Calculated properties

crystal, symmetry, case, theory, remark, highest optical phonon frequency at Γ [cm-1]
Pt2Se6Sn, P-3m1, pressure: 8 GPa, r2SCAN+D3(BJ), without LO-TO splitting, 262